According to r2SCAN+rVV10, the etch step (*Ge)(*Si)(*SiCl)GeCl + HCl(g) → (*Ge)(*SiCl)GeCl2 + *SiH (HCl breaking the Ge-Si back bond) on Cl-covered Si$_{0.5}$Ge$_{0.5}$(100) surface (2×1, 1 Cl on each dimer atom) (at the Ge that starts bonded to Cl at 2.16, Si at 2.41, Si at 2.47 and Ge at 2.44 Å, whose 2.41 Å bond breaks, 1.22 nm² cell) (remark: one random arrangement of the alloy; other bonds change too; the product probably lies well above its usual form) has an interatomic distance between the newly bonded Ge and Cl atoms in the product of 2.18 Å and an interatomic distance between the newly bonded Si and H atoms in the product of 1.51 Å. According to r2SCAN+rVV10, the reaction Ge-H* + PCl3 → Ge-Cl* + PHCl2 on H-capped germanium (100)-(2×1) surface, one H on each atom of the dimers (A = 1.28 nm² per cell) has an interatomic distance across the newly formed Ge–Cl bond in the relaxed product of 2.19 Å.